transition-state theory on rev-vdW-DF2//r²SCAN+rVV10 run on clean W(110), H2O adsorbed on a full inhibitor layer of CF3COOH (bound by CF3COOH → C2OF3* + O* + ½ H2; 3.4 per nm²), A = 1.48 nm², P = 10 Pa (remark: r2SCAN+rVV10 missed its lab check on layers' densities and losses) finished: log10(θ) at adsorption-desorption equilibrium for the intact molecule, 250 °C, reactions ignored = -5.0
transition-state theory on r²SCAN+rVV10 run on amorphous HfO2 with 6.7 OH per nm², tetrakis(dimethylamido)hafnium adsorbed on a full inhibitor layer of benzoic acid (bound by PhCOOH + OH* → C7H5O2* + H2O; 5.0 per nm²), less one molecule per cell,, 1.19 nm² cell, gas at 10 Pa (remark: not checked against measurements; one patch of a glass that a learned potential made; with estimated vibrations) finished: log10(θ) at adsorption-desorption equilibrium for the intact molecule, 250 °C, reactions ignored = -8.8